DFT results

crystal, space group, system, theory, remark, electron affinity [eV]
MgGeO₃ ilmenite, -, "(0001) surface plane, film thickness 9.2 Å", LDA, -, 2.18
ScAlN2, P3m1, "(11-20) surface, 5.0 Å film", LDA, -, 2.83
SnGeSSe, Pmc21, "sheet, 3 layers", HSE06@PBE, doubtful, 3.98
SnGeSe2, Pmc21, "sheet, 1 layer", HSEsol, doubtful, 3.67
tin zinc oxide Sn₃ZnO₄, -, two-dimensional (2D) nanosheet, PBEsol, doubtful, 2.42
SnSiGe₂, R3m, "(112̄0) surface plane, slab thickness 6.3 Å, H-passivated", PBE, -, 3.54
sodium oxide Na₂O, Fm3̄m, "(1 1 1) surface plane, film thickness 16.0 Å", HSE06@PBE, -, 1.29
GeBi₂S₂Te₂, R3m, "two-dimensional (2D) nanosheet, 1 ML", rev-vdW-DF2, doubtful, 5.41
tetragonal SrMoO₄, -, "(0 0 1) surface plane, film thickness 9.1 Å", PBE, -, 3.53
Zr₈S₁₂Te₃Se, -, two-dimensional (2D) nanosheet, HSE06, -, 4.97
cadmium zinc sulfide CdZnS₂, P3m1, "(112̄0) surface plane, film thickness 5.9 Å", LDA, -, 3.97
GaGeTe, -, two-dimensional (2D) nanosheet, PBEsol, -, 4.04